Relaxed structures from a DFT study of interstitial Si near the interface of SiO2 on Si3N4

They can include metastable forms and reference structures, such as a clean host or a free molecule. Learned potentials proposed many of the starting structures, and made any amorphous part.

A periodic cell (H11N81O75Si98, charge +1, net moment 1 μB), relaxed in r2SCAN:
265
Lattice="11.3 0 0 0 11.3 0 0.0291 0.0511 25.4063" pbc="T T T"
O 6.281 10.134 0.082
Si 6.867 8.616 0.176
N 1.777 6.485 0.293
Si 3.222 9.746 0.267
O 10.505 10.613 0.331
O 8.935 5.986 0.403
N 10.706 7.899 0.4
Si 9.672 2.254 0.699
N 4.198 8.37 0.749
O 4.988 5.922 0.758
O 11.146 2.93 0.878
N 1.685 9.287 0.85
Si 1.209 2.004 1.067
Si 6.117 4.809 1.096
N 3.788 11.157 1.06
Si 5.524 10.923 1.245
N 8.347 3.114 1.288
Si 3.484 3.843 1.34
Si 10.004 6.664 1.409
N 6.29 1.048 1.595
O 2.581 2.552 1.731
N 5.092 3.525 1.732
N 6.634 7.964 1.77
N 9.286 0.886 1.852
Si 1.521 6.153 1.928
Si 10.634 11.141 1.899
N 11.195 5.533 1.973
Si 7.795 1.612 2.069
N 0.691 0.896 2.231
N 2.714 4.996 2.317
Si 5.04 8.42 2.323
N 7.108 5.3 2.432
Si 1.324 9.214 2.557
Si 5.536 2.16 2.717
Si 8.047 3.913 2.79
N 5.221 10.056 2.758
Si 7.402 6.953 2.927
N 9.155 7.153 2.892
H 10.29 9.062 2.945
N 11.002 9.781 2.857
Si 3.777 11.028 2.869
N 1.486 7.561 3.034
N 7.09 2.562 3.398
Si 10.979 4.655 3.443
H 3.645 6.88 3.432
N 2.397 10.204 3.502
N 4.333 1.267 3.633
N 4.413 7.499 3.645
N 0.876 3.466 3.732
N 9.492 3.884 3.728
Si 0.713 1.736 3.837
Si 2.384 4.276 3.839
H 9.728 1.901 4.11
N 10.474 1.33 4.473
Si 9.665 6.765 4.53
N 6.833 7.423 4.549
N 11.167 6.037 4.621
N 2.425 5.704 4.718
Si 1.351 6.954 4.69
N 1.975 1.184 4.893
N 3.446 3.559 4.973
Si 3.543 1.896 5.095
N 8.45 5.598 5.115
Si 5.251 7.244 5.125
Si 1.9 10.76 5.086
H 7.416 2.469 5.224
Si 9.024 4.052 5.441
N 0.339 10.473 5.686
Si 10.29 0.368 5.816
N 9.266 7.839 5.827
Si 3.325 5.028 5.944
Si 7.791 6.898 5.901
N 8.077 2.732 5.964
N 4.889 5.699 5.99
N 1.846 7.756 6.165
N 3.091 10.202 6.22
H 10.876 4.992 6.344
N 8.926 10.743 6.312
H 5.58 10.731 6.383
N 5.072 8.315 6.524
N 10.187 4.301 6.619
N 4.195 1.586 6.685
Si 3.357 8.576 6.744
Si 9.295 9.132 6.887
Si 4.314 11.178 6.953
N 10.742 0.883 7.369
N 2.295 5.23 7.363
Si 5.822 5.316 7.403
N 7.018 6.612 7.381
Si 0.379 10.682 7.393
Si 7.495 2.513 7.563
N 6.096 3.591 7.641
Si 1.813 6.856 7.705
Si 6.337 8.189 7.842
N 7.713 9.207 7.776
Si 8.021 10.937 7.813
N 6.826 0.897 7.942
N 10.755 9.33 7.938
Si 4.698 2.615 8.078
N 1.657 0.253 8.162
N 0.614 3.197 8.209
Si 10.264 3.802 8.209
N 3.145 7.773 8.274
Si 0.565 1.544 8.435
N 8.949 2.718 8.53
Si 1.963 4.11 8.611
N 4.253 10.881 8.684
N 4.918 5.611 8.802
N 3.303 3.174 8.899
N 0.574 6.996 8.926
Si 5.68 0.426 9.242
Si 0.201 8.643 9.292
N 8.881 11.214 9.296
Si 4.273 7.077 9.362
Si 2.634 10.987 9.43
N 10.184 4.893 9.526
N 5.6 8.21 9.453
H 5.255 5.053 9.577
Si 9.471 1.505 9.652
N 5.153 1.936 9.7
N 1.654 9.59 9.861
N 11.168 1.407 10.042
H 9.325 4.854 10.054
N 1.634 4.828 10.152
Si 0.19 5.772 10.157
Si 3.645 2.375 10.424
N 6.445 10.733 10.373
N 2.555 1.02 10.655
Si 5.812 9.205 10.843
Si 8.021 11.268 10.778
N 3.716 6.56 10.9
N 10.795 8.749 10.874
H 8.677 7.119 10.996
N 8.531 1.636 11.092
Si 2.851 5.084 11.316
Si 0.884 1.07 11.415
Si 1.054 9.31 11.436
N 3.71 3.606 11.734
Si 9.855 7.582 11.741
N 11.052 6.293 11.778
N 4.34 9.251 11.817
O 6.93 8.794 11.998
Si 3.576 7.727 12.129
N 0.902 10.78 12.222
Si 9.395 1.1 12.449
N 1.889 8.088 12.365
N 8.573 10.846 12.411
O 2.104 5.461 12.727
Si 1.023 6.662 12.872
Si 7.321 9.949 13.118
N 5.925 11.014 13.155
N 9.437 8.113 13.348
Si 4.449 10.16 13.322
Si 4.37 3.574 13.379
N 4.368 7.062 13.489
Si 0.29 2.046 13.555
O 5.594 4.651 13.596
H 10.036 8.89 13.616
O 3.139 11.068 13.625
O 4.895 2.082 13.67
N 9.862 2.254 13.659
Si 1.537 10.815 13.784
O 7.309 6.614 14.04
O 7.411 1.839 14.121
Si 5.727 6.184 14.113
Si 6.008 1.058 14.174
O 0.611 6.943 14.43
O 0.741 0.739 14.463
O 0.928 3.248 14.453
Si 8.274 7.831 14.597
O 3.411 3.848 14.673
O 1.222 9.514 14.668
N 7.432 9.351 14.75
Si 8.705 2.388 14.887
N 4.672 9.362 14.884
Si 4.205 7.746 15.058
Si 1.281 8.075 15.392
Si 2.169 3.253 15.502
O 5.933 0.344 15.645
O 8.268 3.799 15.619
O 5.335 6.722 15.653
Si 6.06 9.985 15.687
O 2.776 7.588 15.762
O 8.961 7.504 16.046
O 9.147 1.417 16.112
O 2.506 1.759 16.13
O 1.744 4.255 16.732
O 0.606 8.348 16.832
O 10.931 5.935 16.865
O 10.617 3.358 16.991
Si 7.722 4.377 16.995
O 6.126 4.668 17.01
O 0.24 0.885 17.182
Si 10.27 1.807 17.209
Si 1.833 0.8 17.278
Si 9.599 6.737 17.317
O 6.04 9.662 17.296
Si 0.305 4.577 17.411
O 2.084 10.486 17.423
O 8.537 5.534 17.697
Si 1.174 9.267 18.05
O 7.124 0.521 18.207
O 4.664 2.787 18.199
O 7.378 3.182 18.305
Si 5.74 3.927 18.394
Si 5.984 10.702 18.55
O 9.541 1.654 18.631
O 4.589 0.209 18.681
O 2.35 1.49 18.653
O 9.777 7.61 18.677
O 11.119 9.851 18.739
Si 7.971 1.677 18.889
O 0.296 4.691 19.004
Si 3.898 1.607 19.053
O 1.98 8.325 19.113
Si 10.038 8.961 19.568
O 5.646 4.874 19.657
O 8.612 9.677 19.842
O 6.156 9.998 20
O 3.752 6.608 20.168
O 7.809 1.619 20.449
Si 2.377 7.447 20.438
O 4.003 2.087 20.574
Si 0.666 4.823 20.568
O 1.86 3.741 20.743
O 1.221 6.344 20.811
Si 4.835 5.64 20.884
Si 7.432 9.767 20.984
O 10.688 8.848 21.056
O 10.129 0.159 21.524
Si 3.201 3.188 21.452
O 10.64 4.424 21.45
Si 8.699 0.946 21.659
O 4.154 4.457 21.738
O 2.713 8.47 21.653
O 5.836 6.412 21.85
O 7.34 8.462 21.9
O 7.685 11.013 22.019
Si 10.822 10.097 22.125
O 8.975 2.33 22.431
O 1.098 10.404 22.379
Si 10.12 3.461 22.688
O 2.801 2.437 22.799
Si 6.829 7.238 22.834
Si 2.124 9.268 22.933
O 0.102 2.572 23.07
O 8.083 6.297 23.244
O 10.11 9.585 23.474
Si 1.544 2.889 23.696
O 1.521 4.581 23.668
O 1.214 8.208 23.759
O 9.487 4.3 23.92
O 3.679 6.518 23.952
O 3.207 9.838 24.01
N 6.124 7.733 24.321
Si 8.352 5.304 24.511
Si 2.539 5.499 24.56
H 9.553 1.767 24.76
O 1.665 1.854 24.934
O 6.922 4.714 25.042
Si 4.704 7.155 25.086
Si 9.953 9.313 25.064
O 3.334 4.228 25.191
O 8.432 8.903 25.269
Si 1.061 8.019 25.356

A periodic cell (H11N81O75Si98, charge +2), relaxed in HSE06:
265
Lattice="11.3 0 0 0 11.3 0 0.0291 0.0511 25.4063" pbc="T T T"
O 6.284 10.131 0.093
Si 6.864 8.613 0.188
N 1.778 6.489 0.316
Si 3.227 9.739 0.275
O 10.497 10.608 0.348
O 8.957 5.973 0.401
N 10.707 7.903 0.427
Si 9.68 2.256 0.724
O 4.997 5.909 0.766
N 4.206 8.367 0.759
O 11.147 2.939 0.91
N 1.692 9.285 0.867
Si 1.212 2.021 1.088
Si 6.13 4.798 1.101
N 3.793 11.15 1.069
N 8.346 3.108 1.305
Si 5.528 10.916 1.256
Si 3.493 3.85 1.356
Si 10.008 6.659 1.42
N 6.297 1.038 1.614
N 5.1 3.519 1.741
O 2.583 2.566 1.759
N 6.632 7.958 1.78
N 9.297 0.893 1.871
Si 1.524 6.158 1.948
Si 10.641 11.144 1.909
N 11.201 5.538 1.994
Si 7.801 1.609 2.084
N 0.697 0.9 2.242
N 2.722 5.003 2.333
Si 5.043 8.42 2.332
N 7.114 5.294 2.439
Si 1.327 9.219 2.569
Si 5.542 2.155 2.724
Si 8.047 3.908 2.804
N 5.22 10.054 2.768
Si 7.402 6.944 2.931
N 9.153 7.145 2.9
H 10.299 9.067 2.945
N 11.009 9.788 2.872
Si 3.779 11.027 2.874
N 1.485 7.566 3.051
N 7.095 2.556 3.413
H 3.647 6.878 3.436
Si 10.981 4.658 3.457
N 2.401 10.207 3.517
N 4.338 1.266 3.64
N 0.876 3.467 3.744
N 9.494 3.886 3.743
N 4.41 7.5 3.653
Si 0.719 1.738 3.841
Si 2.383 4.273 3.843
H 9.74 1.916 4.118
N 10.481 1.341 4.486
Si 9.66 6.758 4.532
N 11.165 6.038 4.639
N 6.83 7.413 4.553
N 2.417 5.7 4.727
Si 1.349 6.952 4.695
N 1.979 1.188 4.901
N 3.443 3.561 4.984
Si 3.546 1.897 5.092
N 8.451 5.595 5.129
Si 5.249 7.239 5.125
Si 1.901 10.769 5.092
H 7.435 2.463 5.228
Si 9.031 4.052 5.449
N 0.339 10.491 5.701
Si 10.294 0.379 5.821
N 9.257 7.84 5.827
Si 3.321 5.028 5.946
Si 7.786 6.898 5.9
N 8.086 2.731 5.976
N 4.882 5.704 5.999
N 1.853 7.752 6.172
N 3.078 10.208 6.244
N 8.933 10.747 6.317
H 10.87 4.998 6.352
H 5.581 10.723 6.404
N 5.069 8.318 6.522
N 10.19 4.301 6.633
N 4.2 1.587 6.688
Si 3.356 8.577 6.744
Si 9.294 9.133 6.881
Si 4.31 11.18 6.955
N 10.724 0.885 7.39
N 2.293 5.228 7.37
Si 5.819 5.324 7.402
N 7.012 6.62 7.381
Si 0.369 10.69 7.402
Si 7.496 2.523 7.568
N 6.099 3.597 7.646
Si 1.82 6.855 7.703
Si 6.333 8.197 7.824
N 7.714 9.218 7.779
Si 8.031 10.943 7.808
N 6.835 0.902 7.95
N 10.752 9.331 7.939
Si 4.705 2.615 8.066
N 1.635 0.268 8.185
Si 10.267 3.81 8.222
N 0.608 3.194 8.251
N 3.145 7.776 8.277
Si 0.533 1.544 8.463
N 8.943 2.735 8.554
Si 1.965 4.111 8.613
N 4.25 10.89 8.689
N 4.92 5.608 8.807
N 3.31 3.178 8.896
N 0.587 7.003 8.933
Si 5.683 0.431 9.231
Si 4.276 7.076 9.35
Si 0.206 8.644 9.282
N 8.901 11.228 9.301
N 5.597 8.21 9.436
Si 2.639 10.989 9.417
N 10.2 4.893 9.542
H 5.274 5.062 9.58
Si 9.449 1.532 9.681
N 5.158 1.938 9.696
H 9.287 5.026 9.949
N 1.654 9.602 9.863
N 11.134 1.416 10.095
N 1.644 4.831 10.158
Si 0.205 5.781 10.155
Si 3.659 2.391 10.407
N 6.446 10.72 10.354
N 2.57 1.03 10.65
Si 8.023 11.229 10.741
Si 5.802 9.2 10.813
N 3.728 6.567 10.9
N 10.796 8.751 10.866
H 8.693 7.102 10.989
N 8.408 1.649 11.071
Si 2.863 5.098 11.31
Si 0.943 1.062 11.372
Si 1.041 9.321 11.425
N 3.719 3.61 11.731
Si 9.868 7.578 11.73
N 11.07 6.303 11.781
N 4.341 9.257 11.8
O 6.929 8.77 11.96
Si 3.574 7.738 12.117
N 0.853 10.804 12.208
N 1.893 8.115 12.362
N 8.53 10.872 12.406
Si 8.766 1.263 12.633
O 2.132 5.489 12.727
Si 1.04 6.681 12.867
Si 7.311 9.894 13.09
N 5.922 10.994 13.116
N 9.417 8.141 13.321
Si 4.435 10.158 13.301
Si 4.389 3.599 13.36
Si 0.322 2.031 13.503
N 4.375 7.116 13.492
O 5.068 2.159 13.643
N 9.881 2.184 13.571
O 5.572 4.704 13.594
H 10.029 8.902 13.601
O 3.122 11.067 13.586
Si 1.518 10.815 13.764
O 7.601 1.687 13.92
O 7.314 6.617 14.042
Si 6.044 1.022 14.113
Si 5.722 6.231 14.114
O 0.735 0.747 14.442
O 0.927 3.236 14.403
O 0.621 6.96 14.422
O 3.414 3.763 14.649
Si 8.287 7.827 14.591
N 7.432 9.341 14.729
O 1.197 9.527 14.654
Si 8.826 2.36 14.902
N 4.681 9.416 14.883
Si 4.21 7.795 15.061
Si 1.278 8.093 15.387
Si 2.155 3.217 15.481
O 6.064 0.387 15.597
O 8.181 3.683 15.582
O 5.341 6.772 15.65
O 2.781 7.637 15.75
Si 6.091 10.006 15.67
O 8.989 7.506 16.025
O 9.211 1.355 16.082
O 2.477 1.732 16.125
O 1.73 4.234 16.687
O 0.606 8.347 16.826
O 10.609 3.343 16.903
O 10.942 5.924 16.877
Si 7.691 4.334 16.971
O 6.105 4.648 16.982
O 0.248 0.875 17.229
Si 10.29 1.799 17.22
Si 1.84 0.78 17.303
Si 9.602 6.725 17.301
O 6.061 9.708 17.272
Si 0.302 4.551 17.39
O 2.075 10.47 17.443
O 8.541 5.497 17.599
Si 1.165 9.247 18.065
O 7.138 0.537 18.223
O 4.649 2.809 18.234
O 7.36 3.191 18.295
Si 5.722 3.952 18.394
O 9.525 1.708 18.614
Si 5.996 10.716 18.553
O 4.607 0.229 18.661
O 2.364 1.484 18.657
O 9.745 7.58 18.669
O 11.101 9.807 18.744
Si 7.965 1.701 18.911
O 0.295 4.588 18.98
Si 3.905 1.607 19.075
O 1.98 8.31 19.114
O 5.662 4.922 19.633
Si 10.016 8.927 19.577
O 8.592 9.643 19.836
O 6.15 9.993 19.986
O 3.747 6.601 20.174
Si 2.364 7.423 20.437
O 7.831 1.645 20.465
Si 0.666 4.778 20.548
O 4 2.055 20.599
O 1.876 3.724 20.744
O 1.203 6.309 20.747
Si 4.843 5.647 20.883
Si 7.419 9.754 20.982
O 10.657 8.821 21.064
O 10.641 4.387 21.427
O 10.116 0.126 21.523
Si 3.211 3.178 21.465
Si 8.703 0.932 21.673
O 4.183 4.437 21.705
O 2.679 8.431 21.665
O 5.834 6.412 21.857
O 7.316 8.461 21.904
O 7.668 11.013 21.997
Si 10.809 10.068 22.135
O 1.085 10.372 22.371
O 8.997 2.3 22.456
Si 10.128 3.45 22.691
O 2.814 2.455 22.823
Si 6.823 7.235 22.846
Si 2.111 9.246 22.945
O 0.121 2.587 23.082
O 8.077 6.3 23.251
O 10.105 9.576 23.491
Si 1.556 2.91 23.717
O 1.53 4.596 23.682
O 1.202 8.201 23.782
O 9.483 4.305 23.899
O 3.682 6.516 23.977
O 3.193 9.822 24.017
N 6.125 7.729 24.333
Si 8.358 5.303 24.511
Si 2.542 5.504 24.585
H 9.57 1.779 24.781
O 1.668 1.882 24.957
O 6.936 4.71 25.051
Si 4.712 7.148 25.104
Si 9.949 9.308 25.083
O 3.326 4.227 25.21
O 8.43 8.895 25.288
Si 1.061 8.02 25.379

A periodic cell (H11N81O75Si98, charge +1, net moment 1 μB), relaxed in HSE06:
265
Lattice="11.3 0 0 0 11.3 0 0.0291 0.0511 25.4063" pbc="T T T"
O 6.305 10.154 0.13
Si 6.858 8.63 0.242
N 1.798 6.499 0.346
Si 3.215 9.759 0.306
O 10.483 10.596 0.337
O 8.994 5.931 0.372
N 10.723 7.884 0.438
Si 9.648 2.275 0.712
O 4.977 5.939 0.811
N 4.189 8.392 0.814
N 1.678 9.294 0.879
O 11.093 2.977 0.974
Si 1.156 2.044 1.076
Si 6.118 4.823 1.1
N 3.789 11.17 1.084
N 8.308 3.115 1.293
Si 3.483 3.85 1.324
Si 5.521 10.93 1.275
Si 10.016 6.632 1.409
N 6.282 1.056 1.615
O 2.565 2.558 1.679
N 5.091 3.532 1.731
N 6.625 7.975 1.831
N 9.28 0.898 1.852
Si 10.628 11.143 1.892
N 11.215 5.532 2.002
Si 1.534 6.158 1.967
Si 7.786 1.616 2.08
N 0.686 0.899 2.228
N 2.719 4.982 2.334
N 7.114 5.3 2.44
Si 5.036 8.44 2.376
Si 1.315 9.215 2.575
Si 5.532 2.175 2.718
Si 8.044 3.911 2.801
N 5.218 10.078 2.793
Si 7.407 6.941 2.949
N 9.162 7.12 2.899
H 10.286 9.068 2.946
N 10.994 9.789 2.864
Si 3.77 11.041 2.872
N 1.494 7.566 3.079
N 7.086 2.564 3.416
Si 10.999 4.628 3.446
H 3.642 6.915 3.499
N 2.4 10.205 3.504
N 4.322 1.282 3.622
N 0.896 3.438 3.747
N 9.509 3.86 3.725
N 4.422 7.519 3.707
Si 0.729 1.708 3.837
Si 2.397 4.256 3.845
H 9.74 1.848 4.104
N 10.494 1.298 4.48
Si 9.677 6.72 4.526
N 11.187 6.009 4.64
N 6.857 7.39 4.582
N 2.445 5.683 4.728
Si 1.369 6.933 4.718
N 1.987 1.158 4.91
N 3.461 3.54 4.983
Si 3.553 1.877 5.088
N 8.465 5.552 5.123
Si 1.931 10.732 5.091
H 7.459 2.44 5.216
Si 5.28 7.228 5.162
Si 9.063 4.013 5.44
N 0.369 10.418 5.675
Si 10.323 0.313 5.801
N 9.288 7.783 5.839
Si 3.354 5.002 5.941
Si 7.815 6.849 5.918
N 8.123 2.689 5.96
N 4.909 5.683 6.021
N 1.902 7.708 6.211
N 3.13 10.15 6.215
H 10.882 4.993 6.343
H 5.658 10.705 6.257
N 8.971 10.682 6.317
N 10.221 4.279 6.626
N 5.119 8.296 6.568
N 4.249 1.534 6.651
Si 3.404 8.532 6.787
Si 9.327 9.075 6.891
Si 4.402 11.121 6.871
N 10.772 0.824 7.357
N 2.334 5.171 7.359
Si 5.847 5.277 7.421
N 7.047 6.568 7.403
Si 0.4 10.623 7.375
Si 7.546 2.473 7.554
N 6.138 3.548 7.631
Si 1.884 6.791 7.724
N 7.761 9.165 7.797
Si 8.089 10.893 7.824
N 6.888 0.848 7.919
Si 6.381 8.147 7.868
N 10.793 9.273 7.935
Si 4.745 2.555 8.033
N 1.681 0.185 8.136
N 0.648 3.134 8.232
Si 10.314 3.763 8.207
N 3.22 7.685 8.316
Si 0.585 1.477 8.421
N 9.008 2.677 8.519
Si 2.005 4.053 8.593
N 4.342 10.796 8.598
N 4.965 5.54 8.848
N 3.333 3.096 8.851
N 0.625 6.941 8.913
Si 5.739 0.365 9.194
Si 0.272 8.584 9.262
Si 2.731 10.877 9.317
N 8.951 11.18 9.308
Si 4.347 7.01 9.43
N 10.258 4.831 9.548
N 5.667 8.146 9.49
N 5.188 1.867 9.643
H 5.347 4.985 9.604
Si 9.498 1.487 9.68
N 1.753 9.508 9.819
H 9.352 4.931 9.979
N 11.21 1.321 10.052
N 1.71 4.814 10.122
Si 0.259 5.736 10.153
Si 3.68 2.284 10.347
N 6.491 10.685 10.339
N 2.676 0.867 10.553
Si 8.061 11.248 10.759
N 10.925 8.668 10.854
Si 5.902 9.157 10.858
N 8.42 1.665 11.006
N 3.867 6.465 11.014
H 8.788 7.068 10.983
Si 1.072 0.865 11.24
Si 2.913 5.008 11.3
Si 1.196 9.187 11.402
N 3.604 3.433 11.685
Si 9.957 7.551 11.73
N 11.15 6.25 11.797
N 4.483 9.123 11.912
O 7.084 8.829 11.962
N 0.961 10.67 12.169
Si 3.756 7.599 12.298
N 2.037 8.016 12.405
N 8.596 10.961 12.416
Si 8.714 1.403 12.641
O 2.19 5.401 12.724
Si 1.128 6.618 12.89
O 5.478 4.626 13.043
Si 7.369 10.004 13.088
N 5.965 11.062 13.088
Si 0.489 1.823 13.235
N 10.126 2.212 13.187
Si 4.312 3.501 13.293
N 9.536 8.158 13.287
Si 4.542 10.164 13.328
H 10.155 8.909 13.574
O 3.176 11 13.556
O 7.583 1.882 13.711
Si 1.599 10.703 13.739
O 4.971 2.127 13.78
O 7.366 6.712 13.819
N 4.58 6.993 13.759
Si 5.932 5.909 13.934
Si 6.189 1.137 14.066
O 0.769 3.232 14.22
O 0.861 0.708 14.35
Si 10.295 3.516 14.273
O 0.735 6.864 14.461
Si 8.324 7.89 14.48
O 3.257 3.782 14.564
N 7.49 9.401 14.702
O 1.204 9.463 14.667
N 4.777 9.483 14.908
Si 4.397 7.874 15.234
O 6.177 5.168 15.36
Si 1.362 8.036 15.422
O 6.24 0.467 15.55
Si 1.999 3.326 15.472
O 9.927 3.084 15.74
O 2.891 7.674 15.742
Si 6.183 10.119 15.691
O 9.022 7.594 15.908
O 2.248 1.876 16.148
O 5.444 7.358 16.37
O 1.263 4.326 16.525
Si 6.182 5.962 16.764
O 0.697 8.205 16.875
O 11.249 1.044 17.034
O 10.251 5.63 16.997
Si 10.126 2.183 17.079
Si 1.536 0.894 17.298
O 8.676 1.567 17.277
Si 9.131 6.763 17.293
O 6.032 9.892 17.298
O 1.788 10.577 17.408
O 7.627 6.162 17.458
Si 0.064 4.659 17.644
O 5.287 5.066 17.713
O 10.65 3.286 18.127
Si 1.091 9.24 18.084
O 4.549 2.745 18.353
O 2.128 1.558 18.647
Si 7.814 1.769 18.621
O 7.125 3.231 18.608
O 9.539 7.561 18.648
O 6.684 0.676 18.701
Si 5.645 3.879 18.734
O 10.976 9.723 18.705
Si 5.7 10.73 18.66
O 4.234 0.114 18.772
O 0.588 5.324 18.989
Si 3.684 1.606 19.111
O 1.982 8.42 19.191
Si 9.867 8.887 19.55
O 8.879 1.492 19.782
O 8.458 9.624 19.792
O 5.93 9.847 19.998
O 5.61 4.63 20.149
O 3.766 6.612 20.227
Si 2.445 7.532 20.505
O 3.77 2.1 20.639
Si 0.692 5.064 20.594
O 1.761 3.859 20.729
Si 7.282 9.856 20.902
O 10.53 8.786 21.037
Si 4.758 5.635 21.086
O 1.286 6.512 21.056
Si 8.87 0.999 21.32
O 10.601 4.6 21.336
Si 3.049 3.259 21.504
O 10.154 0.077 21.637
O 7.572 11.326 21.572
O 2.85 8.553 21.701
O 3.919 4.551 21.955
O 5.753 6.52 21.974
O 7.222 8.694 22.02
O 8.913 2.429 22.08
Si 10.78 9.977 22.147
O 1.056 10.294 22.366
Si 10.003 3.57 22.491
O 2.608 2.47 22.812
Si 6.771 7.383 22.881
O 11.254 2.701 23
Si 2.153 9.266 22.968
O 8.055 6.47 23.273
O 10.098 9.461 23.508
Si 1.37 2.953 23.697
O 9.312 4.336 23.735
O 1.426 4.631 23.766
O 1.269 8.184 23.795
O 3.665 6.554 24.011
O 3.193 9.879 24.061
N 6.093 7.783 24.4
Si 8.31 5.378 24.457
Si 2.527 5.516 24.586
H 9.574 1.829 24.75
O 1.474 1.897 24.919
O 6.903 4.784 25.04
Si 4.686 7.175 25.147
Si 9.946 9.276 25.101
O 3.343 4.248 25.183
Si 1.076 8.017 25.386
O 8.434 8.877 25.367
